Computed values

## Cd₃ZnSe₄ (Amm2, orthorhombic), [010], [100] shear strain component = +3.6%
hybrid DFT (HSE06) results
nearest-neighbor distance averaged over all atoms: 2.567 Å
shortest Se nearest-neighbour distance: 2.497 Å
largest Se–ligand distance in the first coordination shell: 2.675 Å